We ran r2SCAN on ZrTiC2 [R-3m, No. 166] and found that its shear modulus is 175 GPa and its Young's modulus is 423 GPa.

We ran r2SCAN on BePO2N [Cc, No. 9] and found that its density is 2.96 g/cm³, its energy above competing phases is 86 meV/atom and its cohesive energy is 5.51 eV/atom.

When chalcopyrite zinc germanium dinitride is calculated with DD-RSH-CAM with spin-orbit coupling, the calculated excess of the least direct gap over the band gap by DD-RSH-CAM is 0.00 eV.

We ran r2SCAN+rVV10 on In6Ga4Te25 [I-4, No. 82] and found that its bulk modulus is 23 GPa.

We ran HSE06 on Cs2HfWB2O9 [P212121, No. 19] and found that its calculated least direct gap is 5.65 eV.

When Re2Os3Ag [P-6m2, No. 187] is calculated with r2SCAN+rVV10, with independent particles, the film's extinction coefficient k at 193 nm is 2.91, the film's refractive index n at 193 nm is 1.34 and the thickness for an optical density of 3 at 193 nm is 37 nm.

When ZnSb2 [P41212, No. 92] (temperature: 300) is calculated with r2SCAN, the lattice thermal conductivity in its best direction at 300 K by the Boltzmann equation in r2SCAN is 7.08 W/(m K), the mean lattice thermal conductivity with one isotope of each element at 300 K by the Boltzmann equation in r2SCAN is 6.52 W/(m K), the share of the heat-carrying phonons' scattering that is by four-phonon collisions at 300 K by the Boltzmann equation in r2SCAN is 8.4 %, the free path beyond which half of the heat is carried at 300 K by the Boltzmann equation in r2SCAN is 183.2 nm, the lattice thermal conductivity along a at 300 K by the Boltzmann equation in r2SCAN is 7.08 W/(m K) and the lattice thermal conductivity along b at 300 K by the Boltzmann equation in r2SCAN is 7.08 W/(m K).

We ran LDA on InGa4N5 [I-4, No. 82] (compare: mixture) and found that its volume in LDA is 11.76 Å³ per atom and its formation energy in LDA is -0.622 eV per atom.

We ran HSE06 on Ba2WO5 [Pnma, No. 62] and found that its net magnetic moment is 0.00 μB/atom.

When Mg2SnSiN4 [I-42m] is calculated with r2SCAN, the volume is 12.1 Å³/atom.

When La3Ge6N11 [P4bm, No. 100] is calculated with derived from first-order quasi-harmonic phonons in HSE06 (with r2SCAN's k-mesh correction), the thermoelastic relaxation strength at 300 K by HSE06 is 2.86 parts per thousand.

When CdIn2SiN4 [Pmn21] is calculated with r2SCAN, the net magnetic moment is 0.00 μB/atom.